K2Cs2SSe (P4mm) / MS2 / median optical transition energy 5.670 eV